Simulation summary

We ran DFT (r2SCAN) on Nb2P4O15 (P21) (remark: signs depend on the cell's orientation) and found that its piezo coefficient d34 is 1.1 pC/N and its piezo coefficient d36 is -0.9 pC/N.
We ran r²SCAN and HSE06 on Ca3Gd4O9 (R3) (remark: signs depend on the cell's orientation) and found that its piezo coefficient d11 is 1.7 pC/N, its piezo coefficient d14 is 1.7 pC/N, its piezo coefficient d15 is -19.6 pC/N, its piezo coefficient d22 is -6.1 pC/N, its piezo coefficient d31 is 0.8 pC/N and its piezo coefficient d33 is -0.8 pC/N.
We ran r²SCAN+U and HSE06 on FeZrSbO6 (P312) (remark: signs depend on the cell's orientation) and found that its piezo coefficient d14 is 0.1 pC/N and its piezo coefficient d22 is 0.0 pC/N.
When Ca2CdAs2 (Cmc21) is calculated with r²SCAN+rVV10 and r²SCAN (remark: signs depend on the cell's orientation), the piezo coefficient d15 is 1.4 pC/N, the piezo coefficient d24 is -7.1 pC/N, the piezo coefficient d31 is -0.7 pC/N, the piezo coefficient d32 is -15.7 pC/N and the piezo coefficient d33 is 26.7 pC/N.
When Y2VO4(AsO4) (I-4m2) is calculated with DFT (r2SCAN) (remark: signs depend on the cell's orientation), the piezo coefficient d15 is -2.6 pC/N and the piezo coefficient d31 is 0.5 pC/N.
When Mg7Al22O40 (Cm) is calculated with DFT (r2SCAN) (remark: signs depend on the cell's orientation), the piezo coefficient d11 is -0.3 pC/N, the piezo coefficient d12 is 0.3 pC/N, the piezo coefficient d13 is -0.2 pC/N, the piezo coefficient d15 is 0.0 pC/N, the piezo coefficient d24 is 0.3 pC/N and the piezo coefficient d26 is 0.6 pC/N.
When GaSe2 (P1) is calculated with r²SCAN+rVV10 and r²SCAN (remark: signs depend on the cell's orientation), the piezo coefficient d11 is -0.2 pC/N, the piezo coefficient d12 is 6.4 pC/N, the piezo coefficient d13 is -1.7 pC/N, the piezo coefficient d14 is 5.7 pC/N, the piezo coefficient d15 is 1.1 pC/N and the piezo coefficient d16 is 13.7 pC/N.
When La2CoTi3O10 (I-4m2) is calculated with r²SCAN+U and HSE06 (remark: signs depend on the cell's orientation), the piezo coefficient d15 is 0.3 pC/N and the piezo coefficient d31 is -0.4 pC/N.
We ran r²SCAN+rVV10 and r²SCAN on PdP2S6 (C2) (remark: signs depend on the cell's orientation) and found that its piezo coefficient d34 is -1.6 pC/N and its piezo coefficient d36 is 0.1 pC/N.
We ran DFT (r2SCAN) on Sr4LaO(BO3)3 (Cm) (remark: signs depend on the cell's orientation) and found that its piezo coefficient d11 is 0.3 pC/N, its piezo coefficient d12 is 3.6 pC/N, its piezo coefficient d13 is -3.3 pC/N, its piezo coefficient d15 is 6.8 pC/N, its piezo coefficient d24 is 11.0 pC/N and its piezo coefficient d26 is 8.7 pC/N.
When BaTmFe4O7 (P21) is calculated with r²SCAN+U and HSE06 (remark: signs depend on the cell's orientation), the piezo coefficient d34 is -15.7 pC/N and the piezo coefficient d36 is -9.8 pC/N.
When Ag2MgSnTe4 (I-42m) is calculated with r²SCAN+rVV10 and r²SCAN (remark: signs depend on the cell's orientation), the piezo coefficient d14 is -5.4 pC/N and the piezo coefficient d36 is -5.8 pC/N.
When Sr2Zn2O2TeS (P3m1) is calculated with DFT (r2SCAN) (remark: signs depend on the cell's orientation), the piezo coefficient d15 is -13.1 pC/N, the piezo coefficient d22 is 2.0 pC/N, the piezo coefficient d31 is -3.4 pC/N and the piezo coefficient d33 is 5.3 pC/N.
We ran r²SCAN+rVV10 and r²SCAN on I-copper tungsten sulfide (I-42m) (remark: signs depend on the cell's orientation) and found that its piezo coefficient d14 is -3.3 pC/N and its piezo coefficient d36 is 1.2 pC/N.
We ran r²SCAN+rVV10 and r²SCAN on BaAl4Se7 (Pc) (remark: signs depend on the cell's orientation) and found that its piezo coefficient d31 is -0.3 pC/N, its piezo coefficient d32 is -4.3 pC/N, its piezo coefficient d33 is 5.6 pC/N and its piezo coefficient d35 is 15.1 pC/N.
When HgZnS2 (Cm) is calculated with DFT (r2SCAN) (remark: signs depend on the cell's orientation), the piezo coefficient d11 is 7.0 pC/N, the piezo coefficient d12 is -2.9 pC/N, the piezo coefficient d13 is -3.9 pC/N, the piezo coefficient d15 is 7.0 pC/N, the piezo coefficient d24 is -12.1 pC/N and the piezo coefficient d26 is -6.4 pC/N.
We ran DFT (r2SCAN) on SrAl2(PO4)2F2 (P212121) (remark: signs depend on the cell's orientation) and found that its piezo coefficient d14 is -19.4 pC/N, its piezo coefficient d25 is -0.7 pC/N and its piezo coefficient d36 is 0.2 pC/N.
We ran r²SCAN+rVV10 and r²SCAN on WMoS4 (P-6m2) (remark: signs depend on the cell's orientation) and found that its piezo coefficient d22 is 0.5 pC/N.
When Na3Sr3GaP4 (P63mc) is calculated with r²SCAN+rVV10 and r²SCAN (remark: signs depend on the cell's orientation), the piezo coefficient d15 is -0.6 pC/N, the piezo coefficient d31 is 3.2 pC/N and the piezo coefficient d33 is -6.3 pC/N.
We ran r²SCAN+rVV10 and r²SCAN on chalcopyrite InGaAs2 (remark: signs depend on the cell's orientation) and found that its piezo coefficient d14 is -2.5 pC/N and its piezo coefficient d36 is -2.7 pC/N.
We ran r²SCAN+U and HSE06 on orthorhombic FeAlO3 (remark: signs depend on the cell's orientation) and found that its piezo coefficient d15 is -3.9 pC/N, its piezo coefficient d24 is -1.8 pC/N, its piezo coefficient d31 is 0.2 pC/N, its piezo coefficient d32 is 1.6 pC/N and its piezo coefficient d33 is -2.3 pC/N.
We ran DFT (r2SCAN) on CuScS2 (P3m1) (remark: signs depend on the cell's orientation) and found that its piezo coefficient d15 is 6.4 pC/N, its piezo coefficient d22 is -3.2 pC/N, its piezo coefficient d31 is 0.7 pC/N and its piezo coefficient d33 is 0.1 pC/N.
When Li3VO4·8H2O (P1) is calculated with r²SCAN+rVV10 and r²SCAN (remark: signs depend on the cell's orientation), the piezo coefficient d21 is -0.8 pC/N, the piezo coefficient d22 is -0.6 pC/N, the piezo coefficient d23 is -0.5 pC/N, the piezo coefficient d24 is 1.0 pC/N, the piezo coefficient d25 is -2.1 pC/N and the piezo coefficient d26 is 4.2 pC/N.
We ran r²SCAN and PBEsol+U on Cu2MnHfS4 (I-42m) (remark: signs depend on the cell's orientation) and found that its piezo coefficient d14 is 4.9 pC/N and its piezo coefficient d36 is 4.6 pC/N.